[PBEsol] CuNb3O8 (space group P2_1/c, monoclinic): magnetic moment = 0.00 μB/atom
[r²SCAN] stannite Cu2MnGeSe4: magnetic moment = 0.00 μB/atom